rev-vdW-DF2 predicts that inward transport of hydrogen atoms at the (110)-oriented molybdenum surface (the most weakly bound atom of an adsorbed layer of 14.3 H atoms/nm² (8 per cell), with the others left on the surface, from its most stable site on the surface to that up to 2.15 Å deep) (remark: not checked against measurements; rough, as the saddle is mainly a motion of other atoms; the saddle leads to a state with another adatom moved) has a zero-point correction to the barrier of 0 eV and a rate prefactor (300 °C) of 9.4e+12 s⁻¹.
rev-vdW-DF2//r2SCAN+rVV10 predicts that the etch step *GaF2 + *N + HF(g) + HF(g) → *GaF2-F + *N-H + HF(g) (HF splitting its H-F bond over GaF2 and N, with a second HF as the proton's relay) on GaN(0001), with three F for every four top Ga atoms (1.05 nm² cell) (remark: not checked against measurements; the polar slab has an unscreened field) has a co-adsorption energy of both molecules before reaction (negative if bound) of -2.10 eV.
PBEsol ΔSCF on r2SCAN+rVV10 geometries gives a Si atom (in Cl4HOSi2; bonded to 3 Cl and Si) of the adsorbed product of the step O-Si(SiCl3)Cl2* + H2O → O-Si(SiCl3)Cl(OH)* + HCl (earlier: Si2Cl6 binds at O-H and loses Cl as HCl; SiCl3 = trichlorosilyl) on amorphous InGaZnO4 with 6.9 OH groups/nm² (coverage 0.86 per nm²) (remark: not checked against measurements; one small patch, and a learned potential made the glass; the surface is metastable, as it has a lower form; the product may have lower forms) a core-level Si 2p3/2 binding-energy shift (relative to Si bonded to 3 Cl and Si in gaseous Si2Cl6) of -1.47 eV.
rev-vdW-DF2//r2SCAN+rVV10 predicts that the reaction HCl(g) → HCl(surface, split or whole) on rearranged form of bare monoclinic HfO2(001), after adsorbing 0.9 HCl per nm² (1.05 nm² cell) (remark: not checked against measurements) has a mean reaction energy (from zero up to this coverage) of -2.63 eV.
HSE06-D3//r2SCAN+rVV10 predicts that XeF2 on the α-cristobalite SiO2(101) facet with 4.9 Si–CH3 moieties per nm² (coverage 0.61 per nm², intact) (remark: not checked against measurements; at best metastable, as a reacted form is lower in r2SCAN+rVV10) has an adsorption energy (negative if bound) of -0.29 eV.
GGA-PBEsol predicts that Cu/Cu(111), single adatom at an A-type step with alternating Cu and Sn edge atoms (remark: the same calculation in r2SCAN+rVV10 missed its lab check on barriers; the adatom is metastable, as it's lower once it enters or rearranges the surface; the added element's arrangement is assumed) has a hopping barrier on the upper terrace of 0.066 eV, a hopping barrier along the step's foot of 0.277 eV, a barrier for descending the step by a hop, from its upper edge of 0.625 eV, a Ehrlich-Schwoebel barrier by a hop (descent saddle less terrace saddle) of 0.598 eV, a barrier for descending the step by exchange, from its upper edge of 0.186 eV and a Ehrlich-Schwoebel barrier by exchange (descent saddle less terrace saddle) of 0.160 eV.
DD-RSH-CAM gives interstitial Ru in tetragonal BaTiO3 (space group P4mm) (remark: the perfect host is probably unstable at 0 K; a lower state may be missing; this method missed its lab check on levels) an emission width at 300 K (hole capture at charge +2) of 0.67 eV.
r2SCAN+rVV10//rev-vdW-DF2 gives Al(CH3)ClF* on Al-terminated Al3Ta(110) (remark: the same calculation in rev-vdW-DF2 missed its lab check on binding energies) a harmonic free energy of adsorption at 10 Pa (200 °C) of -0.92 eV, a harmonic free energy of adsorption at 10 Pa (300 °C) of -0.65 eV and a harmonic free energy of adsorption at 10 Pa (400 °C) of -0.39 eV.
r²SCAN gives the C(i) defect in Al2Ti (space group #65) (with the a axis shorter than b) a relaxation volume (216-site supercell) of 5.9 Å³, a distance from the defect atom to the nearest Al atom of 2.01 Å and a Bader charge of the C defect atom of -2.94 e.
ωB97M-V//ωB97X-D3(BJ) gives the gas-phase dissociative ionization e⁻ + ZrCl4(thf) → ZrCl3(thf) + Cl⁺ + 2 e⁻ (thf: tetrahydrofuran) (remark: not checked against measurements) a thermochemical threshold energy at 0 K of 17.70 eV.
RPBE ΔSCF on r2SCAN+rVV10 geometries gives a surface Pt atom (bonded to 9 Pt, and to Mo of the adsorbate; 0.1 Å below the adsorbate-free surface's top heavy atom) beside the adsorbed product of the step Mo(CO)6 → Mo(CO)5* + CO* on bare (111)-oriented platinum surface (coverage 0.94 per nm²) (remark: its lab check passed, but had no case like this; the program warned about the relaxation's electronic state; the product may have lower forms) a core-level Pt 4f7/2 binding energy (from the Fermi level, calibrated to one measured line) of 71.22 eV and a core-level Pt 4f7/2 binding-energy shift (relative to the substrate's own line) of 0.16 eV.
PBEsol on HSE06 geometries gives the C(i) defect in 4H-CSi (4H polytype, charge +1, spin 1/2, about C1 symmetry, nucleus: C with 4 Si at 1.84 to 1.90 Å, 3.68 Å from the atom with the most spin, mean of 2 alike) an isotropic ¹³C hyperfine coupling a of 16.2 MHz, an axial ¹³C hyperfine coupling b (A∥ = a + 2b) of 3.50 MHz and a net spin on the atom (in its Voronoi cell) of 0.035 electrons.
TASK on r2SCAN geometries predicts that SnO2:Mo (P42/mnm, 6.25% of the Sn sublattice, [Mo] = 1.7×10²¹ cm⁻³) (periodic array of neutral dopants, at the undoped r2SCAN lattice, no spin-orbit coupling) (remark: not checked against measurements) has a mean energy of the minority-spin Mo d level in the conduction band (above the valence band edge) of 4.73 eV, a bottom of the minority-spin Mo d level in the conduction band (above the valence band edge) of 4.34 eV, a top of the minority-spin Mo d level in the conduction band (above the valence band edge) of 5.49 eV, a filling of the minority-spin Mo d level in the conduction band of 0.0 % and a share on Mo of the minority-spin Mo d level in the conduction band of 70 %.
r2SCAN+rVV10 gives the reaction [C5H7O2]* + Mo(C6H6)2 → [C5H7O2]Mo(C6H6)* + C6H6 at a full inhibitor layer of acetylacetone (enol) (bound by Hacac → C5H7O2* + ½ H2; 3.4 per nm²) on bare TiN(100) slab (1.78 nm² cell) (remark: not checked against measurements; a higher saddle may lie on the way; a spectator ligand has slipped on or left its metal; a structure isn't fully relaxed; an unconfirmed saddle) a transition-state energy (relative to the separated reactants) of 3.43 eV.
r²SCAN predicts that Na on Cd's site at the I2 stacking fault on (0001) in CdS (space group #186) (charge -1) (remark: not checked against measurements) has a segregation energy (on the site nearest the fault plane, negative if bound, from the side of the polar fault on which the guest's energy is lower) of 0.042 eV and a segregation energy (on the lowest site near the fault, negative if bound, from the side of the polar fault on which the guest's energy is lower) of 0.010 eV.
r2SCAN+rVV10 predicts that one NH3 molecule in non-crystalline silicon oxycarbide containing 9 atom % C but no H (simulation cell Si42C10O64) (at one cell's bottleneck, in a ring of 14 Si, 2 C and 12 O atoms, centred 2.97 Å from the nearest atom of the undisturbed glass, closest contact H to O 2.45 Å, at the transition state) (remark: the glass is a bond-switching model; for the intact gas, which may also react with the glass; a lower path may be missing) has a Bader charge of the molecule of 0.01 e, a longest bond length in the molecule of 1.019 Å, a largest displacement of an atom of the glass of 0.05 Å and a strain energy of the glass of 0.02 eV.